r²SCAN ΔSCF on r²SCAN+rVV10 geometries predicts that a C atom (bonded to 2 O and C) of intact adsorbed EtCOOH on clean anatase TiO2(101) (surface coverage 0.86 nm⁻²) (remark: not checked against measurements; less sure, as electrons probably drifted into a level that the hole pulls down) has a core-level shift of C 1s with respect to the C bonded to 2 O and C in gaseous propanoic acid of -0.22 eV and a final-state (screening) part of the C 1s shift (relative to C bonded to 2 O and C in gaseous EtCOOH) of -1.73 eV.